DFT results

1. transition state of the gas-phase protolysis Ru(C2H5)Cp(CO)2 + HBr → Ru(C2H5)Br(CO)2 + CpH, singlet path: ωB97X-D3(BJ) magnitude of the imaginary vibrational frequency 264 cm-1, total Hirshfeld charge of the reactant 1 fragment 0.46 e
2. transition state of the gas-phase ligand exchange Nb(N(CH3)2)5 + Al(CH3)3 → Nb(N(CH3)2)4(CH3) + Al(N(CH3)2)(CH3)2, singlet path: ωB97X-D3(BJ) magnitude of the imaginary vibrational frequency 148 cm-1, r(Nb–Al) for the extra bond linking the two reactants 2.92 Å, Mayer bond order of the additional Nb–Al bond between the two reactants 0.14, r(N–Al) for the extra bond linking the two reactants 2.35 Å, Mayer bond order of the additional N–Al bond between the two reactants 0.30, total Hirshfeld charge of the reactant 1 fragment 0.25 e
3. transition state of the gas-phase protolysis TaH3Cp2 + CH3SH → TaH3(CH3S)Cp + CpH, singlet path: ωB97X-D3(BJ) magnitude of the imaginary vibrational frequency 863 cm-1, total Hirshfeld charge of the reactant 1 fragment 0.00 e
4. transition state of the gas-phase protolysis SiI2(CH3)(N(CH3)2) + HI → SiI3N(CH3)2 + CH4, singlet path: ωB97X-D3(BJ) magnitude of the imaginary vibrational frequency 243 cm-1, r(Si–H) for the extra bond linking the two reactants 1.85 Å, Mayer bond order of the additional Si–H bond between the two reactants 0.19, total Hirshfeld charge of the reactant 1 fragment 0.38 e